Calculated properties

Task: estimate the PBEsol result for PbMgS2 (I-42d).
Answer: conduction-band effective mass 0.48 m_e

Q: What does TASK give for C10H8I2N2Pt (C2/c) (remark: doubtful)?
A: The conduction-band effective mass is 5.60 m_e.

Q: What does r²SCAN+D3(BJ) give for C4H8N2O2Se (P-1) (-3% [010] uniaxial strain) (remark: doubtful)?
A: The conduction-band effective mass is 3.72 m_e.

Task: estimate the MS2 result for a 2D form of BiSbTe3.
Answer: conduction-band effective mass 0.10 m_e

Task: estimate the rev-vdW-DF2 result for Sn3Cd2S5 (R3m).
Answer: conduction-band effective mass 0.25 m_e

Task: estimate the PBEsol+D3(BJ) result for BaCdAsF (P4/nmm).
Answer: conduction-band effective mass 0.24 m_e

Task: estimate the vdW-DF2 result for C16H4Br4N4 (P-1) (+1.2% (100) biaxial strain).
Answer: conduction-band effective mass 3.37 m_e

Task: estimate the r²SCAN result for Mg7S5SeTe (R3m).
Answer: conduction-band effective mass 0.27 m_e

Q: What does LDA give for 2H-YCuO2 (P63/mmc)?
A: The conduction-band effective mass is 0.69 m_e.

Task: estimate the vdW-DF2 result for C5H4O3 (P21/c) (at 2 GPa) (remark: doubtful).
Answer: conduction-band effective mass 2.84 m_e

Task: estimate the LDA result for SiO2 (I-42d) (at a pressure of 6 GPa).
Answer: conduction-band effective mass 2.39 m_e
Experimentally, SiO2 (amorphous) has an electron mass of 0.5 m_e (film, tunnelling effective mass, thermally grown thin oxide, Fowler-Nordheim tunnelling).

Task: estimate the vdW-DF-cx result for C2H6O6 (P21/c) (remark: doubtful: it relaxed to a cell whose proportions differ from the given one's by over 8%).
Answer: conduction-band effective mass 3.99 m_e